DFT results

Ba2CaCoV2F14 in C2/c was studied in r2SCAN+U, where its total magnetic moment per atom equals 0.00 μB/atom.